Calculated properties

Calculations on the reaction N-Zr(C5H5)(NMe2)2* + N2H4 → N-Zr(C5H5)(NMe2)(NHNH2)* + HNMe2 (co-reactant's ligand exchange; following N-H* + ZrCp(NMe2)3 → N-Zr(C5H5)(NMe2)2* + HNMe2; the grafted Zr is bonded to one NH of the surface) on β-Si3N4(0001) slab with 6.0 NH2 and 6.0 NH surface sites per nm² (simulation cell of area 1.50 nm²) with r2SCAN+rVV10 yield a product bond length r(Zr–N) for the newly formed bond of 2.07 Å.